DFT results

Within LC-ωPBE-D3(BJ)/SMD//B3LYP-D4, the aqueous oxidation of the Si-Si bond of SiH2-SiH2 in the ring SiH2(SiH2)4 (a cluster model of amorphous silicon) by H2O2 (explicit solvation by 3 further H2O, 1 mol/L etchant, a pathway other than the lowest identified, oxidation proceeding in one step) (remark: this method missed its lab check) is found to have a Gibbs energy barrier at 25 °C (largest rise from the reactants or any minimum reached first) of 159.3 kJ/mol. Within LC-ωPBE-D3(BJ)/SMD//B3LYP-D4, the reaction of PO(OH)$_{2}$-OPO(OH)$_{2}$ (phosphosilicate glass model cluster) with H$_{3}$PO$_{4}$ in water to break the P–O bond (3 further explicit waters, etchant at 1 mol/L, a second alternative to the lowest path found, dissociative path) (remark: this method missed its lab check; rough, as a constrained structure stands in for a saddle) is found to have a Gibbs energy barrier at 25 °C (largest rise from the reactants or any minimum reached first) of 137.9 kJ/mol. Within ωB97M-V/SMD//B3LYP-D4, H$_{3}$PO$_{4}$-mediated Si–Ge bond hydrolysis in SiH$_{2}$(OH)–GeH$_{3}$ (SiGe cluster model) in water (3 added explicit waters, c(etchant) = 1 mol/L, associative path instead of the lowest path located) (remark: this method missed its lab check; ωB97M-V's barriers for Ge and SiGe are far above those from measured etch rates) is found to have a Gibbs energy barrier at 25 °C (largest rise from the reactants or any minimum reached first) of 100.9 kJ/mol. aq. H$_{2}$O$_{2}$ oxidation of GeH(GeH$_{3}$)(SiH$_{3}$)-SiH$_{3}$ (Ge-Si bond, SiGe cluster model) (extra explicit H2O: 3, etchant: 1 mol/L, path: alternative to lowest found, mechanism: multistep oxidation) was studied in r²SCAN-D4/SMD//B3LYP-D4 (remark: this method missed its lab check; ωB97M-V's barriers for Ge and SiGe are far above those from measured etch rates), where its Gibbs energy barrier at 25 °C (largest rise from the reactants or any minimum reached first) equals 88.4 kJ/mol. Within ωB97M-V/SMD//B3LYP-D4, the aqueous cleavage of the Zr-O bond of ZrF3-OSi(OH)3 (a cluster model of a silicate of Zr) by HCl (3 further explicit waters, etchant at 1 mol/L, its parts already together, a path on which the metal first binds the new group) (remark: this method missed its lab check; the metal has fewer neighbors than in many solids, so may react far more easily than its film; the metal may hold too few waters; ωB97M-V's barriers on metals are below measured ones; forms with a further bridge, which can be much lower, were left out) is found to have a Gibbs energy barrier at 25 °C (largest rise from the reactants or any minimum reached first) of 39.1 kJ/mol and a log10 of the Eyring rate per bond in s⁻¹ (25 °C, 1 mol/L of preassociated etchant) of 6.0. the aqueous cleavage of the Si-O bond of Si(CH=CH2)(CH3)2-OSiH3 (a cluster model of a silylated oxide or low-k film) by HF2⁻ (extra explicit waters: 3, etchant: 1 M, mechanism: associative) was studied in ωB97M-V/SMD//B3LYP-D4 (remark: this method missed its lab check), where its Gibbs energy barrier at 25 °C (largest rise from the reactants or any minimum reached first) equals 75.3 kJ/mol, its log10 of the Eyring rate per bond in s⁻¹ (25 °C, 1 mol/L of etchant) equals -0.4 and its log10 of the second-order Eyring rate constant per bond in L mol⁻¹ s⁻¹ (25 °C, dilute limit) equals -0.4. Within r²SCAN-D4/SMD//B3LYP-D4, the water-mediated scission of the Si–O bond in the silicon model cluster Si(SiH$_{3}$)$_{3}$–OH in the aqueous phase (in pure water, 3 extra waters treated explicitly, associative pathway other than the most favorable one found) (remark: this method missed its lab check) is found to have a Gibbs energy barrier at 25 °C (largest rise from the reactants or any minimum reached first) of 97.2 kJ/mol. Within ωB97M-V/SMD//B3LYP-D4, the aqueous oxidation of the Si-Si bond of Si(OH)3-SiH2PH2 (a cluster model of phosphorus-doped silicon) by H2O2 (extra explicit H2O: 3, etchant: 1 mol/L, path: alternative to lowest found, mechanism: multistep oxidation) (remark: this method missed its lab check) is found to have a Gibbs energy barrier at 25 °C (largest rise from the reactants or any minimum reached first) of 108.3 kJ/mol.